DFT results

tetragonal Co6 Pd1 [I4/mmm]
functional: r2SCAN+rVV10
D(E) averaged from about 0.2 eV below to about 0.2 eV above E_F: 0.752 states/eV per atom
spin polarization near the Fermi level: -61.31 %
highest spin moment of any atom: 2.053 μB

tetragonal Nb5 W2 [I4/mmm]
functional: HISS
calculated band gap E_g: 0.00 eV

trigonal Sb2 Te1 Y3 [P-3m1], (11-20) face, 8.6 Å thick
functional: r2SCAN
D(E) averaged from about 0.2 eV below to about 0.2 eV above E_F: 0.514 states/eV per atom

rhombohedral Co3 Cr1 Ta2 [R-3m], Fe-for-Co substitution, 1 out of 12
functional: HSE06
substitution energy: 0.68 eV

trigonal Ag1 Cu2 Sb2 Sr1 [P-3m1], (10-10) face, 11.4 Å thick
functional: r2SCAN
electron work function: 4.50 eV

orthorhombic Br2 Li5 N1 [Immm], (010) face, 9.0 Å thick
functional: PBEsol
average nearest-neighbor distance ⟨d_NN⟩: 2.053 Å
geometric slab thickness excluding atomic radii: 8.006 Å
minimum atomic pair distance r_min: 1.860 Å

monoclinic disilver dichromate [C2/m]
functional: r2SCANh
calculated maximum gap around the Fermi energy: 1.953 eV
calculated occupied-unoccupied gap: 1.953 eV

monoclinic Al3 N2 P1 [Cm], neutral N vacancy (site 4 of 4), 36 atoms/cell
functional: HSE06
calculated maximum gap around the Fermi energy: 0.361 eV
calculated occupied-unoccupied gap: 0.305 eV
total magnetic moment per cell: 1 μB
highest spin moment of any atom: 0.062 μB

monoclinic Mo2 Ta5 [C2/m], (001) face, 7.2 Å thick
functional: optB88-vdW
electron work function: 4.01 eV

orthorhombic Al8 Ga3 La3 [Immm], Ge-for-Ga substitution (12-fold site), 1 out of 9
functional: SG4
D(E) averaged from about 0.4 eV below to about 0.4 eV above E_F: 0.388 states/eV per atom

cubic antiperovskite Ca3GeO [Pm-3m], P substituting for O, 1 in 8
functional: r2SCAN
unit cell dimension a: 4.797 Å
mean dopant-site bond length (CN = 6): 2.549 Å
ΔV/V (per-atom volumes): 5.242 %

ScZrFeSiGe [Cm]
functional: PBEsol
E_form: -0.83 eV per atom

hexagonal Al1 As1 C2 Mn4 [P-6m2], Zn-for-As substitution, 1 out of 4
functional: PBEsol
remark: doubtful
total magnetic moment per cell: 26.25 μB

Ba2UCu2S5 [C2/m]
functional: HSE06
calculated occupied-unoccupied gap: 1.441 eV
highest spin moment of any atom: 1.875 μB

Se6 Sn2 Zr1, P-for-Se substitution in a sheet, 1 out of 24
functional: LDA
calculated maximum gap around the Fermi energy: 0.274 eV
calculated occupied-unoccupied gap: 0.000 eV

trigonal Co5 Pd3 [P3m1]
functional: HSE06
remark: doubtful: the run may have ended in a false, metastable or unconverged electronic or spin state
magnetic moment per atom: 1.38 μ_B/atom

triclinic ordered Zn1.5Cd1.5BPO7 [P1]
functional: PBEsol
E_form: -1.91 eV per atom

trigonal Al2 Ba1 Ge2 La1 [P-3m1], (11-20) face, 8.6 Å thick
functional: PBEsol
electron work function: 3.67 eV

triclinic Au1 Br1 Ga1 I3 [P1], free-standing 2D crystal, layer count 1
functional: HSE06+D3(BJ)
remark: doubtful: it includes the strain energy of another functional's geometry
E_form: -0.56 eV per atom

orthorhombic Cl2 H2 Mn1 O1 [Pnma], (100) face, 13.3 Å thick
functional: r2SCAN
remark: doubtful: the result may have an error that comes from the set-up or the analysis
highest spin moment of any atom: 4.380 μB

trigonal Cd1 Pb2 S1 Te2 [P-3m1], neutral Te-on-Cd antisite, 24 atoms/cell
functional: r2SCAN
mean outward relaxation of the nearest neighbours around the defect: 0.089 Å
maximum change in position of a host atom: 0.090 Å

L21 TiPd2In, Pt-for-Pd substitution, 1 out of 16
functional: r2SCAN
unit cell dimension a: 6.404 Å
mean dopant-site bond length (CN = 8): 2.763 Å
ΔV/V (per-atom volumes): 0.112 %

tetragonal Al5 La1 Rh1 [P4/mmm], neutral La vacancy, 28 atoms/cell
functional: r2SCAN+SOC
D(E) averaged from about 0.4 eV below to about 0.4 eV above E_F: 0.337 states/eV per atom

Au2 In3, (0001)-oriented film, t ≈ 13 Å, outermost In atoms replaced with Pd
functional: GAM
remark: doubtful
electron work function: 4.35 eV